DFT results

We ran isotropic Eliashberg theory in r2SCAN on Ba₂PdCu (R3m) and found that its superconducting temperature by isotropic Eliashberg theory in r2SCAN is 0.0 K.
We ran isotropic Eliashberg theory in r2SCAN on orthorhombic CaNbO₃ and found that its superconducting temperature by isotropic Eliashberg theory in r2SCAN is 0.2 K.
We ran isotropic Eliashberg theory in r2SCAN on Sc₃GaN (Pm3̄m) and found that its superconducting temperature by isotropic Eliashberg theory in r2SCAN is 0.0 K.
We ran isotropic Eliashberg theory in r2SCAN on La₂NiSi (Amm2) and found that its superconducting temperature by isotropic Eliashberg theory in r2SCAN is 9.0 K.
When BaPb₆Sn₂ (P4/mmm) is calculated with isotropic Eliashberg theory in r2SCAN, the superconducting temperature by isotropic Eliashberg theory in r2SCAN is 3.0 K.
We ran isotropic Eliashberg theory in r2SCAN on Sc₃Ir₃Ge₂B (P6̄2m) and found that its superconducting temperature by isotropic Eliashberg theory in r2SCAN is 1.3 K.
When Mo₂Si (P3̄1m) is calculated with isotropic Eliashberg theory in r2SCAN, the superconducting temperature by isotropic Eliashberg theory in r2SCAN is 0.2 K.
When Ca₇Pd₂Au₂ (Imm2) is calculated with isotropic Eliashberg theory in r2SCAN, the superconducting temperature by isotropic Eliashberg theory in r2SCAN is 0.0 K.
When rock-salt gallium telluride is calculated with isotropic Eliashberg theory in r2SCAN, the superconducting temperature by isotropic Eliashberg theory in r2SCAN is 3.4 K.
When Ta₂V₃Si (P6₃/mmc) is calculated with isotropic Eliashberg theory in r2SCAN, the superconducting temperature by isotropic Eliashberg theory in r2SCAN is 9.1 K.
We ran isotropic Eliashberg theory in r2SCAN on TmPt₇Sn₂ (I4/mmm) and found that its superconducting temperature by isotropic Eliashberg theory in r2SCAN is 0.0 K.
When V2SiC (P63/mmc) is calculated with isotropic Eliashberg theory in r2SCAN, the superconducting temperature by isotropic Eliashberg theory in r2SCAN is 0.0 K.
When hafnium disilicide (P6₂22) is calculated with isotropic Eliashberg theory in r2SCAN, the superconducting temperature by isotropic Eliashberg theory in r2SCAN is 0.8 K.
When Ti₂ZnGe₃ (Amm2) is calculated with isotropic Eliashberg theory in r2SCAN, the superconducting temperature by isotropic Eliashberg theory in r2SCAN is 0.4 K.
We ran isotropic Eliashberg theory in r2SCAN on Cu5Zn2Ge (Pm) and found that its superconducting temperature by isotropic Eliashberg theory in r2SCAN is 0.0 K.
We ran isotropic Eliashberg theory in r2SCAN on Pd₅P₂ (C2/c) and found that its superconducting temperature by isotropic Eliashberg theory in r2SCAN is 0.6 K. As measured, Pd5P2 (phase not stated) has a superconducting temperature of 0.7 K.
When Ti6C5 (C2/m) is calculated with isotropic Eliashberg theory in r2SCAN, the superconducting temperature by isotropic Eliashberg theory in r2SCAN is 0.0 K.
We ran isotropic Eliashberg theory in r2SCAN on Mg₃Pt₅ (Cmmm) and found that its superconducting temperature by isotropic Eliashberg theory in r2SCAN is 0.0 K.
When RuZn5 (Immm) is calculated with isotropic Eliashberg theory in r2SCAN, the superconducting temperature by isotropic Eliashberg theory in r2SCAN is 0.0 K.
We ran isotropic Eliashberg theory in r2SCAN on anti-CdI2-type dititanium oxide and found that its superconducting temperature by isotropic Eliashberg theory in r2SCAN is 0.0 K.
When hafnium tin carbide MAX phase is calculated with isotropic Eliashberg theory in r2SCAN, the superconducting temperature by isotropic Eliashberg theory in r2SCAN is 0.4 K.
When Y₂ScGe₂ (P4/mbm) is calculated with isotropic Eliashberg theory in r2SCAN, the superconducting temperature by isotropic Eliashberg theory in r2SCAN is 2.6 K.
We ran isotropic Eliashberg theory in r2SCAN on Ti₂InC MAX phase and found that its superconducting temperature by isotropic Eliashberg theory in r2SCAN is 0.0 K. When it is measured, the superconducting temperature is 3.1 K.
We ran isotropic Eliashberg theory in r2SCAN on Nd₃Rh₃Si (C2/m) and found that its superconducting temperature by isotropic Eliashberg theory in r2SCAN is 0.3 K.